compound	system	theory	remark	per-cell infrared absorption intensity for light polarized normal to the surface [km/mol]
α-cristobalite SiO2(101) with a single-silanol density of 4.9 nm⁻²	band of the rock of CH3 bonded to N (the 3rd highest in wavenumber of 3 such; 4 modes per cell) at the reacting site after the step O-H* + HfCp(NMe2)3 → O-Hf(C5H5)(NMe2)2* + HNMe2, slab model with a cell area of 1.6 nm²	PBEsol	not checked against measurements; the product may have lower forms	40